Computed values

As measured, Na2Se (Fm-3m) has a formation enthalpy of -341.4 kJ/mol (298 K). Calculations on antifluorite Na₂Se with HSE yield an enthalpy of formation of -1.18 eV per atom.

Calculations on WOs₄ (No. 63) with r²SCAN yield a density of 21.81 g/cm³, a cohesive energy per atom of 8.09 eV per atom and an electronic density of states at the Fermi level N(EF) of 0.64 per eV per atom.

With r²SCAN, we obtain for CaZrAsN (No. 129) a density of 4.78 g/cm³, an E_compound − E_competing phases of 643 meV/atom and a cohesive energy per atom of 4.83 eV per atom.

With r²SCAN, we obtain for Ca₆Sn₃S₁₀ (No. 119) a cell volume per atom of 24.4 A^3/atom.

Calculations on BaLaTi₂O₅ (No. 123) with r²SCAN (remark: the magnetic order is undecided) yield a magnetic moment of 0.06 Bohr magnetons per atom.

With the learned potential PET-MAD, at its own relaxed structure and not DFT's, we obtain for CaAuC₃N₃ (No. 2) a V0 (MLIP-relaxed structure) of 19.08 A^3/atom, an E_f (MLIP energies, MLIP-relaxed geometries) of -0.164 eV per atom and a ΔE_MLIP vs. competing phases (all phases MLIP-relaxed) of 350 meV/atom.

With r²SCAN, we obtain for Rb₂CoMnSe₄ (No. 5) a magnetic moment of 0.00 Bohr magnetons per atom.

In the lab, LaFeO3 (Pnma) shows a Young's modulus of 213 GPa (ceramic). With r²SCAN, we obtain for orthorhombic LaFeO₃ a shear modulus μ of 81 GPa and an E of 211 GPa.

Calculations on P₄O₉ (No. 148) with r2SCAN+D4 yield a density of 2.60 g/cm³.

With r2SCAN+rVV10, we obtain for Sc(SO₄)Br (No. 129) a density of 3.26 g/cm³, an E_compound − E_competing phases of 16 meV/atom and a cohesive energy per atom of 5.08 eV per atom.

With r²SCAN, we obtain for Co₂Al₂Cr₇S₁₆ (No. 160) an enthalpy of formation of -1.00 eV per atom.

Calculations on La3Mg2SbO9 (P1) with HSE yield a calculated direct band gap of 4.92 eV.